When surface-bound CHC on the mixed Al/Sc-terminated (111) plane of Al3Sc (surface cell area 1.16 nm²) is calculated with rev-vdW-DF2 (remark: not checked against measurements; the surface itself rearranges; may be far too high, as forms that rebuild the surface were set aside), the mean formation energy per adsorbate (10.3 per nm², against CH4(g) and H2(g)) is 3.67 eV.
When Al* on Al/Ir-terminated IrAl(110) (surface cell area 1.02 nm²) is calculated with RPBE//rev-vdW-DF2 (remark: not checked against measurements), the mean formation energy per adsorbate (1.0 per nm², against Al(s)) is -0.67 eV, the mean formation energy per adsorbate (3.9 per nm², against Al(s)) is -0.56 eV, the mean formation energy per adsorbate (9.8 per nm², against Al(s)) is -0.42 eV, the mean formation energy per adsorbate (11.7 per nm², against Al(s)) is -0.40 eV, the mean formation energy per adsorbate (13.7 per nm², against Al(s)) is -0.36 eV and the mean formation energy per adsorbate (15.6 per nm², against Al(s)) is -0.33 eV.
When a MeC(NMe)2 adsorbate layer on Ru(0001) (1.59 nm² cell, Me-amd: N,N'-dimethylacetamidinate) is calculated with rev-vdW-DF2 (remark: not checked against measurements; a forced packing, past saturation), the mean formation energy per adsorbate (4.4 per nm², against CH4(g), NH3(g) and H2(g)) is 3.64 eV.
When an adlayer of MoCp on Si-terminated hexagonal MoSi2(10-11) (surface cell area 1.78 nm²) is calculated with RPBE//rev-vdW-DF2 (remark: not checked against measurements; lies above a mixture of thinner and denser layers in rev-vdW-DF2), the mean formation energy per adsorbate (2.8 per nm², against Mo(s), CH4(g) and H2(g)) is 5.91 eV.
We ran rev-vdW-DF2 on the CH3O adlayer on the Si-terminated HfSi(210) surface (b < c < a) (surface cell area 1.07 nm²) (remark: not checked against measurements; the surface itself rearranges; at best metastable in rev-vdW-DF2) and found that its mean formation energy per adsorbate (10.3 per nm², against CH4(g), H2O(g) and H2(g)) is 0.22 eV.
We ran rev-vdW-DF2 on an adlayer of atomic O on Si-terminated NbSi2(10-12) (1.53 nm² cell) (remark: not checked against measurements; the surface itself rearranges; at best metastable in rev-vdW-DF2; may be far too high, as forms that rebuild the surface were set aside) and found that its mean formation energy per adsorbate (21.5 per nm², against O2(g)) is -3.55 eV.
When atomic Ta adlayer on Si-terminated TaSi2(10-12) (surface cell area 1.53 nm²) is calculated with optB88-vdW//rev-vdW-DF2 (remark: not checked against measurements; lies above a mixture of thinner and denser layers in rev-vdW-DF2), the mean formation energy per adsorbate (2.0 per nm², against Ta(s)) is 0.79 eV.
When a layer of adsorbed NH on Si-terminated C49 TiSi2(021) (lattice parameters a < c < b) (surface cell area 1.36 nm²) is calculated with r2SCAN+rVV10//rev-vdW-DF2 (remark: not checked against measurements; the surface itself rearranges; lies above a mixture of thinner and denser layers in rev-vdW-DF2), the mean formation energy per adsorbate (9.6 per nm², against NH3(g) and H2(g)) is -0.56 eV and the mean formation energy per adsorbate (11.1 per nm², against NH3(g) and H2(g)) is -0.52 eV.
We ran optB88-vdW//rev-vdW-DF2 on an adsorbed layer of CHC on Al-terminated Al3Ti(110) (surface cell area 1.4 nm²) (remark: not checked against measurements; the surface itself rearranges; at best metastable in rev-vdW-DF2; may be far too high, as forms that rebuild the surface were set aside) and found that its mean formation energy per adsorbate (12.9 per nm², against CH4(g) and H2(g)) is 3.40 eV.
We ran RPBE//rev-vdW-DF2 on the CHC* adlayer on Ni–Si-terminated NiSi(010) (cell axes b < a < c) (surface cell area 1.16 nm²) (remark: not checked against measurements; the surface itself rearranges) and found that its mean formation energy per adsorbate (10.4 per nm², against CH4(g) and H2(g)) is 4.27 eV.
We ran rev-vdW-DF2 on an adsorbed layer of CN on Si-terminated NiSi2(111) (surface cell area 1.15 nm²) (remark: not checked against measurements; the surface itself rearranges; at best metastable in rev-vdW-DF2; lies above a mixture of thinner and denser layers in rev-vdW-DF2) and found that its mean formation energy per adsorbate (9.5 per nm², against CH4(g), NH3(g) and H2(g)) is 2.95 eV.
When an adlayer of atomic I on Si-terminated PtSi(011) (axes b < a < c) (surface cell area 1.58 nm²) is calculated with optB88-vdW//rev-vdW-DF2 (remark: not checked against measurements), the mean formation energy per adsorbate (7.6 per nm², against I2(g)) is -1.21 eV and the mean formation energy per adsorbate (10.1 per nm², against I2(g)) is -0.76 eV.
When Al/Pt(111) adlayer system with atomic Al (surface cell area 1.29 nm²) is calculated with RPBE//rev-vdW-DF2 (remark: not checked against measurements), the mean formation energy per adsorbate (14.8 per nm², against Al(s)) is -0.91 eV and the mean formation energy per adsorbate (15.5 per nm², against Al(s)) is -0.77 eV.
When an adlayer of Al(CH3) on Mo(111) (1.2 nm² cell) is calculated with RPBE//rev-vdW-DF2 (remark: not checked against measurements; at best metastable in rev-vdW-DF2), the mean formation energy per adsorbate (11.6 per nm², against Al(s), CH4(g) and H2(g)) is 0.19 eV and the mean formation energy per adsorbate (12.5 per nm², against Al(s), CH4(g) and H2(g)) is 0.32 eV.
We ran RPBE//rev-vdW-DF2 on an adlayer of atomic O on Al/Co-terminated CoAl(110) (0.91 nm² cell) (remark: not checked against measurements; the surface itself rearranges; at best metastable in rev-vdW-DF2; the program warned about an electronic state; may be far too high, as forms that rebuild the surface were set aside) and found that its mean formation energy per adsorbate (15.4 per nm², against O2(g)) is -2.65 eV.
We ran optB88-vdW//rev-vdW-DF2 on HCOO on Ir(211) (surface cell area 1.09 nm²) and found that its mean formation energy per adsorbate (8.2 per nm², against H2O(g), CH4(g) and H2(g)) is 1.18 eV, its mean formation energy per adsorbate (9.1 per nm², against H2O(g), CH4(g) and H2(g)) is 1.38 eV and its mean formation energy per adsorbate (11.0 per nm², against H2O(g), CH4(g) and H2(g)) is 1.73 eV.